formula, case, functional, remark, "ΔE_vac(doped) − ΔE_vac(undoped), both taken as the originally higher-E_vac face minus the originally lower one [eV]"
free-standing (001) slab of monoclinic (P21/c) Hf₀.₅Zr₀.₅O₂ with 6 cation layers, "Hf/Zr planar ordering, 2×1 surface supercell, bare, 2 La_Hf and 1 V_O per 53 Å² cell, dopants in the central layers", r²SCAN on r²SCAN+rVV10 geometries, not checked against measurements; its sign can depend on which middle layer the dopants took, -0.24